DFT results

When ordered TaTe1.25Se0.75 (Cm) is calculated with optB86b-vdW (remark: doubtful: it includes the strain energy of another functional's geometry), the E_mix (ref. TaSe2 and TaTe2, both P-3m1) is 7.155 meV/atom.